Crystal & Theory & net Bader charge of the adsorbate [e] & Δφ on adsorption at 1.35 nm² per adsorbate [eV] & top harmonic vibrational frequency of the adsorbed species [cm⁻¹] \\
\hline
CH$_3$C(CH$_3$)CHC(CH$_3$)CH$_3$ on Ru(10$\bar{1}$5) & rev-vdW-DF2 & -0.26 & -0.53 & 3042 \\